DFT results

HISS predicts that a (010)-oriented In₂MnTeO₈ surface in Cmmm (10.4 Å thick) has an electron affinity of 6.66 eV.

GGA-PBEsol gives Ti at the U position (Ti_U) in USbS in P4/nmm (1 out of 8) a substitution energy of 1.15 eV.

r²SCAN+D3(BJ)-ATM gives Cl at the Te position (Cl_Te) in Ga₄SnSb₂Te in I4̄2m (1 out of 4) a calculated widest gap near the Fermi level of 0.348 eV and a calculated gap between filled and empty levels of 0.000 eV.

HISS predicts that Sr at the Ba position (Sr_Ba) (6-fold site) in Ba₃MoO₆ in C2/m (1 out of 12) has a calculated widest gap near the Fermi level of 3.962 eV and a calculated gap between filled and empty levels of 3.962 eV.

GGA-PBEsol gives a (001)-oriented TiMoSi surface in Pnma (16.1 Å thick) a work function of 4.51 eV.

GGA-PBEsol predicts that TiTa8 in I4/mmm has a volume of 17.5 Å³/atom.

PBEsol+DMFT predicts that Ru substituting for Pb in rock-salt PbSe in Fm-3m (1 in 16) has a largest lasting moment of a d shell in the paramagnet of 0.000 μB and a largest instantaneous moment of a d shell of 1.148 μB.

HISS gives a (100)-oriented Sr₄PbS₅ surface in I4/mmm (4.2 Å thick) a calculated smallest direct gap of 3.355 eV.

SevenNet-0 (machine-learned potential) gives Fe₃Co₃Ni₄ in P3m1 a formation energy of 0.05 eV/atom.

OFR2 predicts that SrPd₂P₄ in I4/mmm has a density of states within about 0.4 eV of the Fermi level of 0.228 states/eV per atom.

HSE03 predicts that Ga substituting for Mg in MgCuP in P63/mmc (5.56% Ga) has a density of states within about 0.4 eV of the Fermi level of 0.081 states/eV per atom.

PBEsol+DMFT predicts that the (110) surface of Pt3Ni5 in P4/mmm (3.8 Å film) has a largest lasting moment of a d shell in the paramagnet of 0.667 μB, a largest instantaneous moment of a d shell of 1.077 μB and a mass enhancement of the quasiparticles of 2.689.

optB86b-vdW predicts that a slab cut parallel to the (100) plane of MoFePtNi (thickness: approx. 7 Å) has a net magnetic moment of 0.45 μB/atom.

r²SCAN gives Cd₃Hg₄ZnS₈ in Pm a lattice constant a of 6.735 Å, a lattice constant b of 4.119 Å and a lattice constant c of 14.36 Å.

r²SCAN+SOC predicts that a neutral Ta-on-Mo antisite in TiTaMo2Co12 in P-6m2 (48-atom cell) has a density of states within about 0.4 eV of the Fermi level of 0.862 states/eV per atom.

GGA-PBEsol predicts that Sr₂ScTiO₆ in Fm3̄m has a bulk modulus of 156 GPa.

TASK gives Co₂B₂O₅ in P1̄ a largest spin moment on one atom of 2.746 μB.

DFT-LDA gives Sn at the In position (Sn_In) in Y₄InS₂ in P2₁/m (1 out of 4) (remark: doubtful: it includes the strain energy of another functional's geometry) a substitution energy of -0.58 eV.

GGA-PBEsol gives a (001)-oriented SrCaAg surface in C2/m (14.5 Å thick) a surface energy of 0.58 J/m2.

GGA-PBEsol predicts that PbGeGa₂F₁₀ in C2 has a mean distance from Pb to its 7 nearest neighbours of 2.505 Å and a mean distance from Ge to its 7 nearest neighbours of 2.393 Å.

SOGGA11 predicts that chalcopyrite ZnGeAs₂ has an elastic constant C44 of 41.49 GPa, a Poisson's ratio (Hill average) of 0.308, a longitudinal speed of sound in a polycrystal of 4.592 km/s, a transverse speed of sound in a polycrystal of 2.420 km/s and an elastic Debye temperature of 284.7 K. As measured, ZnGeAs2 (I-42d) has a transverse speed of sound of 2.73 km/s and a Debye temperature of 263 K (from elastic constants).

DFT-LDA gives Y₄Au₃Zn in P4/mmm a density of states within about 0.4 eV of the Fermi level of 0.750 states/eV per atom.

r²SCAN+SOC gives a (110)-oriented TaNb₂W₃ surface in P4/mmm (4.5 Å thick) a work function of 4.56 eV.

GGA-PBEsol predicts that Y₂PtSi in P2₁/m has a lowest optical phonon at the zone centre (negative if imaginary) of 66.68 cm⁻¹.

r²SCAN+SOC predicts that Sb at the Te position (Sb_Te) (next to 4 Ag and 2 Bi) in Ag₃BiTe₄ in C2/m (1 out of 12) (remark: doubtful: it includes the strain energy of another functional's geometry) has a substitution energy of 0.55 eV.

r²SCAN predicts that Mg₁₁PbNb₄Ir₁₆ in I4/mmm has a lattice constant a of 8.820 Å and a lattice constant c of 12.57 Å.

PBEsol+DMFT gives a neutral Ru-on-Y antisite (Ru_Y) in YRuPO in P4/nmm (32-atom host supercell) a largest lasting moment of a d shell in the paramagnet of 0.597 μB and a largest instantaneous moment of a d shell of 1.771 μB.

HSE gives BaMgCu₂ in R3̄m a calculated band gap of 0.00 eV.

GGA-PBEsol gives the (110) surface of RhNiCuGa in F-43m (10.2 Å film) a density of states within about 0.2 eV of the Fermi level of 0.670 states/eV per atom.

r²SCAN gives Ag at the Pd position (Ag_Pd) in Cs₂PdSb₂ in C2/c (1 out of 6) a substitution energy of 1.04 eV.

r²SCAN gives Al at the Ge position (Al_Ge) in ScAgGe in P6̄m2 (1 out of 12) a lattice constant a of 4.342 Å, a lattice constant c of 6.899 Å, a mean distance from the doped site to its 10 nearest neighbours of 2.870 Å and a change in volume per atom of 0.155 %.

EAM (force field) gives Ta₆AgAu₃ in Amm2 (remark: doubtful: it relaxed to a cell whose proportions differ from the given one's by over 8%) a shear modulus (Hill average) of 44.41 GPa, a Young's modulus (Hill average) of 121.5 GPa, a highest zone-centre vibration of the computed cell of 160.3 cm⁻¹, an energy of mixing from Ta3Ag2 and Ta3Au2 in the I4/mmm structure of -5.822 meV/atom, a Poisson's ratio (Hill average) of 0.368 and a longitudinal speed of sound in a polycrystal of 3.612 km/s.